LDA run on PbAu₂Ca₂ (space group P4/mbm, #127), (1 0 0) facet, 4.0 Å film (remark: doubtful) finished: density of states within about 0.2 eV of the Fermi energy = 0.619 states/eV per atom
LDA run on Pt2Se3Te (space group P3m1), sheet, 3 layers finished: density of states within about 0.2 eV of the Fermi energy = 0.290 states/eV per atom
rVV10 run on FePTe₃ (space group C2/m, #12), ultrathin sheet, 2 layers (remark: doubtful) finished: density of states within about 0.2 eV of the Fermi energy = 0.571 states/eV per atom
revPBE run on rocksalt SnP, (0 0 1) facet, 5.6 Å film finished: density of states within about 0.2 eV of the Fermi energy = 0.353 states/eV per atom
PBEsol run on NiMg₃C₄ (space group Immm, #71) finished: density of states within about 0.2 eV of the Fermi energy = 0.334 states/eV per atom
PBEsol run on Hf5C2N3 (space group R-3m), (100) surface, 8.3 Å film finished: density of states within about 0.2 eV of the Fermi energy = 0.464 states/eV per atom
r²SCAN run on NiPdGeSi (space group Pmn2₁, #31) finished: density of states within about 0.2 eV of the Fermi energy = 0.303 states/eV per atom
PBE run on PdNiGe2 (space group P21/m), (010) surface, 7.0 Å film finished: density of states within about 0.2 eV of the Fermi energy = 0.504 states/eV per atom
PBEsol run on delta-SnAu, (112̄0) facet, 8.7 Å film finished: density of states within about 0.2 eV of the Fermi energy = 0.426 states/eV per atom
PBEsol run on NbTiZrN₃ (space group Imm2, #44), (0 1 0) facet, 4.4 Å film finished: density of states within about 0.2 eV of the Fermi energy = 0.521 states/eV per atom
PW91 run on Si₃C (space group Pmn2₁, #31) finished: density of states within about 0.2 eV of the Fermi energy = 0.124 states/eV per atom
PW91 run on Sr₃Ca (space group Pm3̄m, #221), (1 1 1) facet, 13.6 Å film (remark: doubtful) finished: density of states within about 0.2 eV of the Fermi energy = 0.879 states/eV per atom
WC run on Au (space group Im3̄m, #229), (1 1 1) facet, 8.4 Å film finished: density of states within about 0.2 eV of the Fermi energy = 0.373 states/eV per atom
PBEsol+D3(BJ) run on vulcanite (CuTe), ultrathin sheet, 3 layers finished: density of states within about 0.2 eV of the Fermi energy = 0.352 states/eV per atom
LDA run on HfSeTe (space group P3m1, #156) finished: density of states within about 0.2 eV of the Fermi energy = 0.239 states/eV per atom, ⟨v_F⟩ = 4.340 10⁵ m/s
PBEsol run on Au5CuSn6 (space group P-3m1), (10-10) surface, 3.7 Å film finished: density of states within about 0.2 eV of the Fermi energy = 0.595 states/eV per atom